Calculated properties

[r²SCAN] Pd2Ag3Au2 (C2/m): mean Bader effective charge Q_B of Pd = -0.06 e, mean Bader effective charge Q_B of Ag = 0.19 e, mean Bader effective charge Q_B of Au = -0.23 e
[r²SCAN] CeRhSn (P-62m, hexagonal): mean Bader effective charge Q_B of Ce = 1.40 e, mean Bader effective charge Q_B of Rh = -1.22 e, mean Bader effective charge Q_B of Sn = -0.18 e
[r²SCAN] BaPtSi4 (C2/m): mean Bader effective charge Q_B of Ba = 1.23 e, mean Bader effective charge Q_B of Pt = -1.43 e, mean Bader effective charge Q_B of Si = 0.05 e
[r²SCAN] Ca2LaS3 (Immm, orthorhombic): mean Bader effective charge Q_B of Ca = 1.47 e, mean Bader effective charge Q_B of La = 1.70 e, mean Bader effective charge Q_B of S = -1.55 e
[r2SCAN+U] LaCo3O6 (C2/m, monoclinic): mean Bader effective charge Q_B of La = 2.24 e, mean Bader effective charge Q_B of Co = 1.48 e, mean Bader effective charge Q_B of O = -1.11 e
[r²SCAN] InAsO3 (R3m, rhombohedral): mean Bader effective charge Q_B of In = 2.01 e, mean Bader effective charge Q_B of As = 1.77 e, mean Bader effective charge Q_B of O = -1.26 e
[r²SCAN] La3Ag4Au2 (C2/m, monoclinic): mean Bader effective charge Q_B of La = 1.54 e, mean Bader effective charge Q_B of Ag = -0.60 e, mean Bader effective charge Q_B of Au = -1.11 e
[r2SCAN+U] NiPt3O6 (Cmmm, orthorhombic): mean Bader effective charge Q_B of Ni = 1.36 e, mean Bader effective charge Q_B of Pt = 1.40 e, mean Bader effective charge Q_B of O = -0.93 e
[r2SCAN+rVV10] C7H7ClN2S (P-1, triclinic): mean Bader effective charge Q_B of C = 0.19 e, mean Bader effective charge Q_B of H = 0.25 e, mean Bader effective charge Q_B of N = -1.32 e, mean Bader effective charge Q_B of S = -0.15 e, mean Bader effective charge Q_B of Cl = -0.26 e
[r²SCAN] AcVO4 (I41/amd): mean Bader effective charge Q_B of Ac = 2.38 e, mean Bader effective charge Q_B of V = 2.26 e, mean Bader effective charge Q_B of O = -1.16 e
[r2SCAN+rVV10] MnGeSe3 (R-3, rhombohedral): mean Bader effective charge Q_B of Mn = 1.17 e, mean Bader effective charge Q_B of Ge = 0.75 e, mean Bader effective charge Q_B of Se = -0.64 e
[r²SCAN] AgBS2 (P21, monoclinic): mean Bader effective charge Q_B of Ag = 0.46 e, mean Bader effective charge Q_B of B = 1.74 e, mean Bader effective charge Q_B of S = -1.10 e